Simulation summary

## hydroxylated monoclinic ZrO2(-111) with 4.5 bridging OH nm⁻², bis(2,4-dimethylpentadienyl)ruthenium adsorbed, 1.33 nm² cell
r2SCAN+rVV10 results
shortest distance from the molecule's C to the surface's Zr: 2.93 Å
net Bader charge of the adsorbed molecule: 0.02 e